Computed values

crystal, case, functional, remark, result
OH-terminated α-cristobalite SiO2(101) with 4.9 single Si-OH groups per nm², "band of the bend of OH bonded to Si (the lower in wavenumber of 2 such; one mode per cell) at the reacting site before the step O-Ru(C5H5)* + H2O + H2O → O-Ru(OH)* + CpH + H2O (earlier: RuCp2 binds at O-H and loses Cp as CpH), simulation cell of 1.6 nm²", PBEsol, not checked against measurements, IR intensity per cell from the dynamic dipole normal to the surface 8.8 km/mol
"hydroxylated monoclinic HfO2(-111), with 2.3 terminal OH and 2.3 bridging OH per nm²", "band of the bend of OH bonded to two Hf (the higher in wavenumber of 2 such; 3 modes per cell) at the reacting site before the step O-H* + TaCl5 → O-TaCl4* + HCl, 1.3 nm² cell", rev-vdW-DF2, not checked against measurements, IR intensity per cell from the dynamic dipole normal to the surface 2.8 km/mol
amorphous InGaZnO4 slab bearing 6.9 OH per square nanometer of surface, "band of the O-H stretch of OH bonded to Ga (one mode per cell) at the reacting site before the step O-GaMe2* + H2O → O-GaMe(OH)* + CH4 (earlier: GaMe3 binds at O-H and loses Me as CH4), simulation cell of 1.2 nm²", PBEsol, "not checked against measurements; one small patch, and a learned potential made the glass; noisy force constants; rough, from few k-points", IR band intensity per simulation cell (sum over both field directions parallel to the surface) 16 km/mol
"4H-SiC(0001), with one OH on each top Si atom", "band of the symmetric Mo-O stretch of O bonded to Mo (one mode per cell) at the reacting site after the step O-H* + MoO2Cl2 → O-MoO2Cl* + HCl, 1.0 nm² cell", rev-vdW-DF2, not checked against measurements; an idealized termination; the product may have lower forms, IR intensity per cell from the dynamic dipole normal to the surface 27 km/mol
hydroxylated (0001) surface of α-Al2O3 at a bridging OH coverage of 15.3 nm⁻², "band of the O-H stretch of hydrogen-bonded OH bonded to two Al (the lower in wavenumber of 2 such; one mode per cell) at the reacting site after the step O-SiMe3* + ZnEt2 → O-ZnEt* + SiMe3Et (earlier: SiMe3(NMe2) binds at O-H and loses NMe2 as HNMe2), simulation cell of 1.4 nm²", r2SCAN+rVV10, not checked against measurements; the product may have lower forms, IR intensity per cell from the dynamic dipole normal to the surface 1.8 km/mol
clean Mo(110) surface, "band of the symmetric C-H stretch of CH3 bonded to three Mo (one mode per cell) at the reacting site after the step OMe* → O* + CH3* (earlier: OMe is adsorbed alone), simulation cell of 1.1 nm²", rev-vdW-DF2, not checked against measurements; the product may have lower forms, IR intensity per cell from the dynamic dipole normal to the surface 0.2 km/mol
otherwise H-terminated Si(001)-2×1, "band of the symmetric Ge-H stretch of GeH3 bonded to Ge (one mode per cell) at the reacting site after the step Ge2H6(g) → GeH3* + GeH3* (at the two atoms of one dimer (bare Si and bare Ge)), simulation cell of 2.4 nm²", PBEsol, not checked against measurements; the product may have lower forms, IR intensity per cell from the dynamic dipole normal to the surface 29 km/mol
"Ru(0001), with a quarter layer of O in hcp hollows (2×2)", "band of the antisymmetric deformation of CH3 bonded to N (mixed with the antisymmetric deformation of CH3 bonded to Si; the 2nd highest in wavenumber of 3 such; 2 modes per cell) at the reacting site after the step SiMe3(NMe2) → SiMe3* + NMe2*, 1.0 nm² cell", PBEsol, not checked against measurements; the product may have lower forms, IR intensity per cell from the dynamic dipole normal to the surface 2.1 km/mol
β-Si3N4(0001) with 6.0 NH2 and 6.0 NH per nm², "band of the symmetric C-H stretch of CH3 bonded to C (6 modes per cell) at the reacting site after the step N-H* + Mo(NtBu)2(NMe2)2 → N-Mo(NtBu)2(NMe2)* + HNMe2, 1.5 nm² cell", PBEsol, "not checked against measurements; the product may have lower forms; rough, from few k-points", IR band intensity per simulation cell (sum over both field directions parallel to the surface) 150 km/mol
clean TiN(100) slab, "band of the antisymmetric C-H stretch of CH3 bonded to Si (4 modes per cell) at the reacting site after the step SiMe3Cl → SiMe3* + Cl*, simulation cell of 1.2 nm²", rev-vdW-DF2, not checked against measurements; the product may have lower forms, IR intensity per cell from the dynamic dipole normal to the surface 5.7 km/mol
hydroxylated MgO(111) at a bridging-OH coverage of 13.1 per nm², "band of the umbrella of CH3 bonded to N (6 modes per cell) at the reacting site after the step O-H* + Hf(NMe2)4 → O-Hf(NMe2)3* + HNMe2, simulation cell of 0.9 nm²", r2SCAN+rVV10, not checked against measurements; the product may have lower forms, IR intensity per cell from the dynamic dipole normal to the surface 0.7 km/mol
clean Ir(111) surface, "band of the up-and-down vibration of H bonded to three Ir (one mode per cell) at the reacting site after the step Me* → CH2* + H* (earlier: Me is adsorbed alone), simulation cell of 1.0 nm²", r2SCAN+rVV10, "not checked against measurements; other bonds also changed, which the equation doesn't show; the product may have lower forms", IR intensity per cell from the dynamic dipole normal to the surface 0.4 km/mol